DFT results

When an ordered monolayer of the alkyne C12H5F17 (R-C≡CH → RCC* + ½ H2, R = 1H,1H,2H,2H-perfluorodecyl) on bare Al(111) (2.9 molecules per nm², 1 per cell) is calculated with optB88-vdW on rev-vdW-DF2 geometries (remark: not checked against measurements; noisy by about 0.05 eV), the bare-substrate work function is 4.20 eV.
When a Ca dopant on a Zr site neighboring a vacancy on the O sublattice (CaZr–VO) in monoclinic ZrO$_2$ [P2$_1$/c] (charge -1, spin 1/2, on the O site with 3 Zr at a mean 2.09 Å, about C1 symmetry, nucleus: Zr with 7 O at 2.06 to 2.27 Å, 3.4 Å from the atom with the most spin) is calculated with HSE06, the Voronoi spin population of the atom is 0.007 electrons, the net s-electron spin within the atom's projector augmented-wave sphere is 0.002 electrons and the d-orbital spin population in the atom's PAW sphere is 0.005 electrons.
When a Si dangling bond (backed by two Si and one Ge, a model of the Pb1 centre) near the interface of SiO$_2$ on Si$_{0.75}$Ge$_{0.25}$(001) coherently strained to Si (1.0 Å into the Si0.75Ge0.25 from interface 1, total charge 0, reaction: Si• + NH3 → Si-NH2 + H) is calculated with r²SCAN (remark: one path at one site in one model; the bonds that change differ from those named; the released atom ends up bonded, not free; not checked against measurements), the E$_{IS}$ relative to neutral DB + NH$_3$(g) is -0.02 eV and the energy at the top of the minimum-energy path relative to the unreacted neutral dangling bond and isolated NH$_3$ is 1.66 eV.
We ran RPBE on rescaled rev-vdW-DF2 geometries on Sc-substituted Nb(110) (one host atom replaced in the top layer) (remark: the same calculation in rev-vdW-DF2 missed its lab check on pure metals) and found that its E$_{sub}$ (Sc replacing Nb, solid Sc and Nb as references) is -0.27 eV and its seg. energy (ref. like site at depth 4.6 Å, negative favors this site) is -0.92 eV.